First-principles data

crystal, functional, remark, result
CH₂N(a) → HCN(a) + H(a) on CoSi(100)-Co/Si, harmonic transition-state theory on RPBE//rev-vdW-DF2, -, log10 k_fwd (s⁻¹) at 200 °C 6.2; log10 k_fwd (s⁻¹) at 300 °C 7.5; log10 k_fwd (s⁻¹) at 400 °C 8.5; log10 of the backward rate constant in site⁻¹ s⁻¹ at 300 °C and unit coverages 9.6
the reaction H2* + Cl* → HCl* + H* on Si-terminated NiSi2(111), harmonic transition-state theory on optB88-vdW//rev-vdW-DF2, the same calculation in rev-vdW-DF2 missed its lab check on barriers, "log10(kf/s⁻¹) at 200 °C, per site at unit coverages -3.6; log10(kf/s⁻¹) at 300 °C, per site at unit coverages -1.4; log10(kf/s⁻¹) at 400 °C, per site at unit coverages 0.1; log10 of the backward rate constant in site⁻¹ s⁻¹ at 300 °C and unit coverages 8.7"